DFT results

We ran PBEsol on CoPdO3 (R-3) and found that its average DOS within approximately ±0.4 eV of the Fermi level is 0.655 states/eV per atom.
We ran r2SCAN on a neutral Pt vacancy (12-fold site) in CaMg2Pt9 (R-3m) (36-atom supercell) and found that its avg. 1NN radial relaxation around the defect (+ outward, − inward) is -0.049 angstrom and its largest displacement of a host atom is 0.147 angstrom.
We ran HSE06 on TiNbAl3Pt3 (Pmm2) and found that its S-wave velocity of the polycrystalline material is 2.692 km/s and its Debye temperature derived from elastic moduli is 359.7 K.
When the (010) surface of Au3Sn2 (Fdd2) (3.5 Å film) is calculated with MACE-MPA-0 (machine-learned potential), the surface formation energy is 0.46 J/m^2.